Computed values

- third transition state in the aqueous cleavage of the Si-N bond of Si(NH2)2(OH)-NH2 (a cluster model of silicon nitride) by HF with HCl, 3 further explicit waters, etchant at 1 mol/L, its parts already together, associative path; at this point: 2 H transfers: B3LYP-D4/C-PCM r(Si–N_leaving) 1.959 Å, magnitude of the imaginary frequency ν‡ 597 cm⁻¹
- transition state 1 of Si-N bond cleavage in Si(OH)3-NHSi(NH2)3, modelling silicon nitride, by HF with the H3O⁺ cation in water, 3 further explicit waters, etchant at 1 mol/L, its parts already together, associative path; at this point: Si-F forms: B3LYP-D4/C-PCM r(Si–N_leaving) 1.742 Å, magnitude of the imaginary frequency ν‡ 126 cm⁻¹, length of the partially formed Si-F bond 2.223 Å, forming bond–leaving group bond angle 80 deg